With DFT (LDA), we obtain for the beryllium scandium aluminum selenide BeScAlSe₄ (I4̄) an energy of formation of -0.98 eV/atom. Calculations on BaSrAuBi intermetallic (F4̄3m) with hybrid DFT (HSE06) yield an energy of formation of -0.93 eV/atom. With PET-OMat-S (machine-learned potential), we obtain for BaMg₂Au₂ intermetallic (I4/mmm) an energy of formation of -0.63 eV/atom. Calculations on the magnesium cadmium selenide Mg₂CdSe₃ (Cmc2₁) with DFT (r2SCAN) yield an energy of formation of -1.23 eV/atom. Calculations on In₄NP₂Sb (P4̄m2) with hybrid DFT (HSE06) yield an energy of formation of -0.03 eV/atom. Calculations on TaNbMo2P4 (Pmm2) with DFT (PBEsol) yield an energy of formation of -0.90 eV/atom. With BEEF-vdW, we obtain for the zirconium niobium sulfide ZrNb₃S₈ (P3̄m1) an energy of formation of -1.17 eV/atom. Calculations on the magnesium copper phosphide MgCuP (P6̄2m) with DFT (PBEsol) yield an energy of formation of -0.46 eV/atom. Calculations on the barium platinum oxide Ba₂PtO₄ (Cmmm) with DFT (LDA) (remark: doubtful: it includes the strain energy of another functional's geometry) yield an energy of formation of -1.98 eV/atom. Calculations on Pt₂SnTiS₇Te (Cm) with MACE-MPA-0+D3(BJ) (machine-learned potential) yield an energy of formation of -0.62 eV/atom. Calculations on PbSn₅S₂Se₄ (C2/m) with DFT (r2SCAN) yield an energy of formation of -0.44 eV/atom. With DFT (r2SCAN), we obtain for Ag₂Al intermetallic (C2/c) an energy of formation of -0.05 eV/atom. Calculations on Sr2Ca2Cd2As2SbP (Cm) with SevenNet-0+D3(BJ) (machine-learned potential) yield an energy of formation of -0.95 eV/atom. With PBEsol+D3(BJ), we obtain for RbKCaH4 (I4mm) an energy of formation of -0.40 eV/atom. With OFR2, we obtain for Y2CuPt (Fm-3m) an energy of formation of -0.75 eV/atom. With MS2, we obtain for Hg₂CdZnSeTe₃ (Pmm2) (remark: doubtful: it includes the strain energy of another functional's geometry) an energy of formation of -0.30 eV/atom.